Computed values

compound & space group & experimental value & functional & density [g/cm^3] & decomposition energy (negative if stable) [meV atom⁻¹] & cohesive energy [eV/atom] \\
\hline
rhombohedral aluminium tungstate & R32, No. 155 & Al2W3O12 (Pbcn): density = 5080 kg/m³ & r2SCAN & 5.30 & 52 & 6.39 \\